## monoclinic hafnium oxide (space group #14), lanthanum–copper complex (La(Hf)–Cu(i)), total magnetic moment 0 μB for q = 0 and 1 μB for q = -1, metastable configuration at q = 0
DD-r2SCAN + one-dimensional multiphonon theory with HSE06 coupling results
remark: one charge is never the lowest (negative U); from an extrapolated curve; near or past the s-wave limit, so it only shows fast capture; such values missed their lab check badly, and real capture can be far faster
electron capture cross section by direct multiphonon emission at room temperature for the defect in charge state 0: 5.9e-14 cm²

## monoclinic InGaZnO4 (IGZO) (space group #10), aluminum–lithium complex (AlGa–LiZn), no cation disorder, net spin moment per supercell 1 μB in charge state 0 and 0 μB in charge state -1
hybrid DFT (HSE06) results
remark: the pair isn't bound at some charges; the carrier changes its orbital on the way; such barriers missed their lab check, and real ones can be far lower
classical electron trapping barrier from configuration-coordinate potential energy curves, defect charge 0 before capture: 0.31 eV

## amorphous In-Ga oxide (In:Ga = 2:1), O atom (of those within 4 Å) whose 1s level changes most at an O vacancy holding one H (charge -1; with two electrons trapped on metals)
HSE06 on r2SCAN geometries results
remark: such values missed their lab check; a learned potential made the glass; most sites may ionize in a larger cell; some sites aren't minima in HSE06; some sites include a lasting rearrangement of the glass; most sites are probably less stable than at charge +1
¹⁷O NMR quadrupolar coupling magnitude abs(C_Q), averaged over 23 sites: 4.12 MHz
23-site minimum of the magnitude of C_Q = eQV_zz/h for O-17: 1.78 MHz
largest absolute ¹⁷O NQCC (C_Q) of 23 oxygen sites: 5.65 MHz
1σ scatter of absolute ¹⁷O C_Q values over 23 sites: 1.31 MHz
mean abs(C_Q) of ¹⁷O bonded to 2 In and 1 Ga (7 sites): 4.70 MHz
mean abs(C_Q) of ¹⁷O bonded to 2 In and 2 Ga (3 sites): 3.88 MHz

## bixbyite yttrium oxide, zirconium at the yttrium position (ZrY), yttrium site having 6 oxygen neighbours, mean distance 2.28 Å, excess of spin-up over spin-down worth 1 μB at charge 0 and 0 μB at charge -1, charge -1 relaxed to a metastable form
HISS results
remark: a lower electronic state was found; the host also self-traps holes; such values missed their lab check
photon energy of vertical emission on hole capture at charge -1, if radiative: 5.04 eV

## CH3CC* → CH2CC* + H* step on Al-terminated D0₂₃-ZrAl3(110)
rev-vdW-DF2 results
remark: not checked against measurements
surface reaction energy ΔE, each adsorbate in its own cell: 0.10 eV

## zinc-blende gallium arsenide, arsenic–vacancy complex (AsGa–VGa), total spin moment of 1 μB in the 0 charge state and 0 μB in the -1 charge state
HISS results
remark: the carrier changes its orbital on the way; from an extrapolated curve; such barriers missed their lab check, and real ones can be far lower
classical electron trapping barrier from configuration-coordinate potential energy curves, defect charge 0 before capture: 0.51 eV

## zinc-blende CdTe (space group F-43m), Mo on Cd's site, net spin 3 μB at charge +1 and 4 μB at charge 0
r2SCAN + one-dimensional multiphonon theory with HSE06 coupling results
remark: from an extrapolated curve; other routes probably dominate; such values missed their lab check badly, and real capture can be far faster
electron capture cross section by direct multiphonon emission at room temperature for the defect in charge state +1: 2.1e-19 cm²

## cubic GaSb (gallium antimonide) (space group #216), uniaxial tension along [111] superimposed on a constant hydrostatic pressure of 8 GPa, other stress components relaxed, stress and strain relative to the hydrostatic state
DFT (r2SCAN) results
volumetric strain at a tensile strain of 15%: 8.2 %
volumetric strain at a tensile strain of 17.5%: 9.5 %
volumetric strain at a tensile strain of 20%: 9.9 %
volumetric strain at a tensile strain of 22.5%: 10.5 %
volumetric strain at a tensile strain of 25%: 9.8 %

## H-covered AlN(000-1), reaction Zn(C2H5)2(g) + H* → ZnC2H5* + C2H6(g) (exchange with a surface group; the molecule's C atom bonds to the surface group's H atom, and the rest of the molecule stays on the surface) at a surface N atom, H on three top atoms in four, 1.00 nm² cell
r2SCAN+rVV10 results
remark: not checked against measurements
pre-reaction adsorption energy (negative = energetically favorable): -1.23 eV
E_rxn (non-interacting reactants to non-interacting products): -1.02 eV
energy of reaction with all products still adsorbed, relative to the isolated reactants: -1.29 eV
desorption energy of the gas-phase product: 0.27 eV

## Al(CH3)2 adsorbed on aluminum-terminated Al3Ti(110) after deposition of 17.1 at./nm² of aluminum, 1.4 nm² surface supercell
rev-vdW-DF2 results
remark: this method missed its lab check on clean surfaces
formation energy E_f with respect to solid aluminum and gaseous CH4 and H2: 0.74 eV

## HCOOH(ad) on an Ir(111) slab preloaded with 1.2 C5H4Et groups per nm², 1.61 nm² surface supercell
r2SCAN+rVV10//rev-vdW-DF2 results
remark: the same calculation in rev-vdW-DF2 missed its lab check on clean surfaces
adsorption energy, with more negative values meaning stronger binding: -0.85 eV

## rhenium interstitial embedded in the layer of an unsupported 2H-MoS2 monolayer
r2SCAN+rVV10 results
remark: the same atoms are lower as another defect; not checked against measurements
formation energy in the 0 charge state from hcp Re: 5.25 eV